First-principles data

1. TaWTiN3 in P-62c: AM05 (remark: doubtful: it includes the strain energy of another functional's geometry) relative energy E_rel (reference: P-6 ordering) -11.35 meV per atom